First-principles data

CaAlSi (I41md) was studied in DFT-r2SCAN, where its Im ε_inter at ħω = 3 eV equals 17 and its Im ε_inter at ħω = 5 eV equals 7.3. Within r²SCAN+U, ZnMnIrO6 (P-31c) is found to have an E_form of -1.31 eV atom⁻¹. SrY7 (Fm-3m) was studied in DFT-r2SCAN, where its average volume of yttrium atoms by Bader partitioning equals 36.8 Å3 and its average volume of strontium atoms by Bader partitioning equals 23.8 Å3. Within DFT-r2SCAN, CaO8SrW2 (I-4m2) is found to have an average volume of strontium atoms by Bader partitioning of 16.0 Å3, an average volume of calcium atoms by Bader partitioning of 12.4 Å3, an average volume of tungsten atoms by Bader partitioning of 11.5 Å3 and an average volume of oxygen atoms by Bader partitioning of 17.6 Å3. BiIn2S4 (P4/nnc) was studied in r²SCAN+rVV10 shifted to the HSE06 gap, where its n(E ⊥ c) at 589 nm equals 2.84 and its refractive index along the c axis at 589 nm equals 2.89. Eu3O6Sb (R-3) was studied in DFT-r2SCAN, where its ħω_p equals 0.29 eV, its root mean square (RMS) electron velocity on the Fermi surface equals 0.19 ×10⁵ m/s, its interconnect figure of merit ρλ equals 118 ×10⁻¹⁶ Ω m², its ω_p,min equals 0.24 eV, its max. plasma freq. equals 0.32 eV and its ρ_0λ along the best axis equals 105 ×10⁻¹⁶ Ω m². Within DFT-r2SCAN, Ba4O12Ru3Ta (R-3m) is found to have a Ba 5p orbital occupancy per atom of 5.9, a mean energy of the filled barium 5p states measured from the valence band edge of -12.47 eV, a Ru 4d orbital occupancy per atom of 6.0, a mean energy of the filled ruthenium 4d states measured from the valence band edge of -3.58 eV, a Ta 5d orbital occupancy per atom of 2.4 and a mean energy of the filled tantalum 5d states measured from the valence band edge of -5.41 eV. Ga4PdPtY2 (Amm2) was studied in DFT-r2SCAN, where its elastic modulus c44 equals 47.6 GPa, its elastic modulus c55 equals 65.1 GPa and its elastic modulus c66 equals 86.1 GPa. Within DFT-r2SCAN, Hf2Zn3Ga3 (Pmmm) (remark: metallic, and in good metals electrons carry most of the heat) is found to have a ratio of bulk to shear moduli (K/G) of 1.49, a speed of sound (longitudinal) of 4.77 km/s, a transverse speed of sound of 2.84 km/s, an average sound speed v_avg of 3.14 km/s, a Debye temperature θ_D of 371 K and a theoretical minimum κ_L of 0.91 W m-1 K-1. Within DFT-r2SCAN, Sc2ZrPt9 (P4/mmm) is found to have a Sc 3d PDOS at E_F (states/eV/Sc atom) of 0.12, a Zr 4d PDOS at E_F (states/eV/Zr atom) of 0.17 and a Pt 5d PDOS at E_F (states/eV/Pt atom) of 0.60. Within r²SCAN+rVV10, FeH3C4PO4 (Cc) is found to have an electron band mass of 6.30 m₀. Sr2SnO4 (P42/ncm) was studied in DFT-r2SCAN, where its electron DOS effective mass equals 0.40 m₀, its CB effective density of states at 300 K equals 6.5e+18 per cm³, its energy separation to the next conduction band equals 0.55 eV, its hole eff. mass equals 5.0 m₀, its hole DOS mass m_dh equals 5.4 m₀ and its valence band effective density of states N_v at 300 K equals 3.1e+20 per cm³. Within r²SCAN+rVV10, PdTeY2 (R-3m) is found to have an Im ε_inter at ħω = 3 eV of 8.9 and an Im ε_inter at ħω = 5 eV of 9.6. Within r²SCAN+rVV10, C17H18BrO2P (P-1) is found to have an average C Bader charge of -0.12 e, an average H Bader charge of 0.09 e, an average P Bader charge of 3.21 e, an average O Bader charge of -1.34 e and an average Br Bader charge of -0.10 e. Within DFT-HSE06, Ca2GeN4Sn (Pmn2_1) is found to have a calculated E_g (direct) of 2.15 eV, a calculated E_gap with SO coupling of 2.10 eV and a calculated smallest same-k valence-to-conduction gap with SOC of 2.15 eV. NaLiSnBr4 (Imma) was studied in r²SCAN+rVV10 shifted to the HSE06 gap, where its direct optical absorption onset E_onset at 1 μm⁻¹ equals 3.60 eV, its calculated absorption onset relative to the band gap equals 0.26 eV, its direct optical absorption onset E_onset at 10 μm⁻¹ equals 3.83 eV, its α_direct at λ = 589 nm equals 0.00 per μm and its maximum theoretical PV efficiency for a 0.5-micrometer-thick absorber (direct absorption only) equals 0.8 %. Nb6Mo5Mn (Immm) was studied in DFT-r2SCAN, where its volume equals 16.5 Å3/atom. Fe4HfSi2 (Pnnm) was studied in DFT-r2SCAN, where its volume equals 13.0 Å3/atom. Within DFT-r2SCAN, CsGeH3 (Pnma) is found to have a r2SCAN-calculated gap in the absence of spin-orbit effects of 2.97 eV. Within DFT-r2SCAN, Ag2Pt5Zn (I4/mmm) is found to have a DOS(E_F) of 0.80 per eV per atom. HoRu2Ge2 (I4/mmm) was studied in DFT-r2SCAN, where its worst-axis resistivity scaling figure of merit ρ_0 × λ equals 19.1 ×10⁻¹⁶ Ω m². Within r²SCAN shifted to the HSE06 gap, Cu2H3KO10S2 (C2/m) is found to have a direct optical absorption onset E_onset at 1 μm⁻¹ of 4.20 eV, a calculated absorption onset relative to the band gap of 0.03 eV, a direct optical absorption onset E_onset at 10 μm⁻¹ of 4.25 eV, an α_direct at λ = 589 nm of 0.00 per μm and a maximum theoretical PV efficiency for a 0.5-micrometer-thick absorber (direct absorption only) of 0.0 %. Within r²SCAN+U, AgCu2F8Tl (I422) is found to have an average volume of thallium atoms by Bader partitioning of 13.8 Å3, an average volume of silver atoms by Bader partitioning of 17.7 Å3, an average volume of copper atoms by Bader partitioning of 10.3 Å3 and an average volume of fluorine atoms by Bader partitioning of 12.6 Å3. Within DFT-r2SCAN, Pd2PtRh (P6_3/mmc) is found to have an interband ε_2 averaged over 800–2500 nm of 82. K3O4Pd2 (Cmcm) was studied in DFT-r2SCAN, where its minimum palladium–oxygen bond distance d_min equals 1.99 Å and its minimum potassium–oxygen bond distance d_min equals 2.62 Å. CuO14S2Te2Yb2 (P-1) was studied in DFT-r2SCAN, where its energy above the convex hull equals 0.0 meV atom⁻¹, its crystal binding energy relative to isolated atoms equals 4.63 eV atom⁻¹, its crystallographic density D_x equals 5.34 g/cc and its formation energy with SOC equals -1.871 eV atom⁻¹. Within r²SCAN + spin-orbit coupling, Cr2NRh (P-6m2) is found to have a magnetic anisotropy energy density of 0.58 MJ/m³ and an E_MAE of 0.081 meV per magnetic atom. FeSiTi (P-62m) was studied in DFT-r2SCAN (remark: metallic, and in good metals electrons carry most of the heat), where its ratio of bulk to shear moduli (K/G) equals 1.57, its speed of sound (longitudinal) equals 7.29 km/s, its transverse speed of sound equals 4.28 km/s, its average sound speed v_avg equals 4.74 km/s, its Debye temperature θ_D equals 598 K and its theoretical minimum κ_L equals 1.6 W m-1 K-1. FeMoNbV (F-43m) was studied in DFT-r2SCAN, where its Im ε_inter at ħω = 3 eV equals 25 and its Im ε_inter at ħω = 5 eV equals 14. Within r²SCAN+rVV10, CsCuSTe2Zr (Cmcm) is found to have an unsigned quadrupole coupling constant (QCC) of Cu of 16.8 MHz, a maximum copper nuclear quadrupole resonance (NQR) frequency of 9.27 MHz, a zirconium electric field gradient (V_zz) of -2.58 ×10²¹ V/m², an asymmetry parameter of the electric field gradient at Zr of 0.15, an unsigned quadrupole coupling constant (QCC) of Zr of 11.0 MHz and a maximum zirconium nuclear quadrupole resonance (NQR) frequency of 3.28 MHz. BaGe2Ni5 (Immm) was studied in DFT-r2SCAN, where its Im ε_inter at ħω = 0.5 eV equals 64, its Im ε_inter at ħω = 0.75 eV equals 41, its Im ε_inter at ħω = 1 eV equals 34, its Im ε_inter at ħω = 1.25 eV equals 35, its Im ε_inter at ħω = 1.5 eV equals 26 and its Im ε_inter at ħω = 2 eV equals 16. Within DFT-r2SCAN, CaPt4Tl (F-43m) is found to have a Pt 5d orbital occupancy per atom of 9.1, a DOS-weighted average of E − E_F over occupied Pt 5d states of -3.08 eV, a Tl 6s orbital occupancy per atom of 1.7, a DOS-weighted average of E − E_F over occupied Tl 6s states of -5.93 eV, a Tl 6p orbital occupancy per atom of 1.8 and a DOS-weighted average of E − E_F over occupied Tl 6p states of -3.93 eV.